rev-vdW-DF2//r²SCAN+rVV10 run on (-111) facet of monoclinic HfO2 bearing 2.3 terminal and 2.3 bridging hydroxyl (OH) groups per square nanometer, aniline adsorbed, 1.31 nm² surface unit cell (remark: not checked against measurements) finished: molecular adsorption energy (negative if bound) = -1.47 eV
HSE06-D3(BJ)//r²SCAN+rVV10 run on methylated a-SiO2 (SiOCH model) with 2.8 Si-CH3 and 1.4 OH per nm², hexafluoroacetylacetone (enol) adsorbed, 1.45 nm² surface unit cell (remark: not checked against measurements; one patch of a glass that a learned potential made; the slab may have a lower form) finished: molecular adsorption energy (negative if bound) = -0.78 eV
r²SCAN+rVV10 run on Cu2O(100) with 5.6 bridging OH per nm² (a model of copper's native oxide), H2O adsorbed on a full inhibitor layer of aniline (bound by aniline + OH* → C6H6N* + H2O; 4.2 per nm²), 1.43 nm² cell (remark: this method missed its lab check on layers' densities and losses) finished: molecular adsorption energy (negative if bound) = -0.43 eV
optB88-vdW//r²SCAN+rVV10 run on amorphous TiO2 with 4.1 OH per nm², tricarbonyl(trimethylenemethane)ruthenium adsorbed on a full inhibitor layer of butanethiol (bound by BuSH + OH* → C4H9S* + H2O; 2.7 per nm²), less one molecule per cell,, 1.46 nm² cell (remark: not checked against measurements; one patch of a glass that a learned potential made) finished: molecular adsorption energy (negative if bound) = -0.78 eV
optB88-vdW//r²SCAN+rVV10 run on clean TiN(100) surface, SiH2I2 adsorbed, 1.16 nm² surface unit cell (remark: not checked against measurements) finished: molecular adsorption energy (negative if bound) = -2.39 eV
optB88-vdW//r²SCAN+rVV10 run on clean Ru(0001) surface, (1,3-cyclohexadiene)(p-cymene)ruthenium adsorbed on a full inhibitor layer of bis(dimethylamino)dimethylsilane (bound by SiMe2(NMe2)2 → SiC6H17N2* + ½ H2; 1.9 per nm²), less one molecule per cell,, 1.57 nm² surface unit cell (remark: not checked against measurements; it binds more strongly between the inhibitors) finished: molecular adsorption energy (negative if bound) = -1.59 eV
r²SCAN+rVV10 run on clean Cu(111) surface, bis(cyclopentadienyl)ruthenium adsorbed on a full inhibitor layer of acetic acid (bound by AcOH → C2H3O2* + ½ H2; 6.7 per nm²), 1.48 nm² surface unit cell (remark: not checked against measurements) finished: molecular adsorption energy (negative if bound) = -0.45 eV
ωB97M-V//r²SCAN+rVV10 run on Si(100) (2×1) reconstructed surface with every dimer atom capped by one Cl, MoO2Cl2 adsorbed, 1.18 nm² surface unit cell (remark: not checked against measurements) finished: molecular adsorption energy (negative if bound) = -0.34 eV
rev-vdW-DF2//r²SCAN+rVV10 run on bare C54-TiSi2(001), tricarbonyl(trimethylenemethane)ruthenium adsorbed on a full inhibitor layer of bis(dimethylamino)dimethylsilane (bound by SiMe2(NMe2)2 → SiC4H12N* + C2H6N*; 1.3 per nm²), 1.57 nm² cell (remark: not checked against measurements; includes a rearrangement of the surface; the slab has a lower form) finished: molecular adsorption energy (negative if bound) = -0.90 eV
rev-vdW-DF2//r²SCAN+rVV10 run on amorphous Si3N4 with 4.3 NH2 and 4.3 NH per nm², (cyclopentadienyl)tris(dimethylamido)hafnium adsorbed on a full inhibitor layer of CF3COOH (bound by CF3COOH + NH2* → C2O2F3* + NH3; 3.4 per nm²), less one molecule per cell,, 1.16 nm² cell (remark: not checked against measurements; one patch of a glass that a learned potential made; the slab has a lower form) finished: molecular adsorption energy (negative if bound) = -0.89 eV
optB88-vdW//r²SCAN+rVV10 run on bare Mo(110), bis(ethylbenzene)molybdenum adsorbed on a full inhibitor layer of butanethiol (bound by BuSH → C4H9S* + ½ H2; 5.9 per nm²), less one molecule per cell,, 1.54 nm² cell (remark: not checked against measurements; a structure isn't fully relaxed) finished: molecular adsorption energy (negative if bound) = -0.86 eV
optB88-vdW//r²SCAN+rVV10 run on hydroxylated m-ZrO2(-111), bridging OH coverage 4.5 nm⁻², MoO2Cl2 adsorbed on a full inhibitor layer of butylphosphonic acid (bound by BuPO3H2 + OH* → PC4H10O3* + H2O; 4.5 per nm²), less one molecule per cell,, 1.33 nm² surface unit cell (remark: not checked against measurements; includes a rearrangement of the surface; the reference layer relaxed to a lower form) finished: molecular adsorption energy (negative if bound) = -0.75 eV